TiC(100)-supported Sn_2 cluster (bare support), lowest in energy among the flat-lying isomers; r2SCAN+rVV10; r_min(Sn-Sn) within the cluster 2.90 Å; shortest adsorbate–C(surface) distance 2.23 Å; qB(cluster) 0.29 e; cluster net spin magnetic moment from Hirshfeld analysis 0.0 μ_B; metal–support adhesion energy of the whole cluster, with the free cluster held in its adsorbed shape (positive if bound) 4.58 eV
a 3-atom Sn cluster on bare RuO2(110), lowest flat-lying form; PBEsol (remark: the slab's magnetism may be an artefact); r_min(Sn-Sn) within the cluster 3.26 Å; shortest adsorbate–O(surface) distance 2.08 Å; qB(cluster) 2.85 e; cluster net spin magnetic moment from Hirshfeld analysis 0.0 μ_B; metal–support adhesion energy of the whole cluster, with the free cluster held in its adsorbed shape (positive if bound) 7.60 eV
2-atom Sn cluster on bare CoSi2(111), ending in a Si-Co-Si trilayer, lowest in energy among the flat-lying isomers; r2SCAN+rVV10; r_min(Sn-Sn) within the cluster 3.58 Å; shortest adsorbate–Co(surface) distance 2.62 Å; qB(cluster) 0.85 e; cluster net spin magnetic moment from Hirshfeld analysis 0.0 μ_B; metal–support adhesion energy of the whole cluster, with the free cluster held in its adsorbed shape (positive if bound) 6.68 eV